First-principles data

Formula & Space group & System & Functional & Energy relative to the unstrained cell [meV/atom] & Mean in-plane stress, positive in tension [GPa] \\
\hline
Mg1 O6 Zn5 & Cm & under biaxial strain of -0.8% in the (001) plane & rigid-ion Morse (force field) & 0.790 & -1.358 \\
ordered Sc₀.₈In₀.₂N & R-3m & under biaxial strain of +3% in the (0001) plane & PET-MAD-S 1.6 (machine-learned potential) & 28.14 & 12.33 \\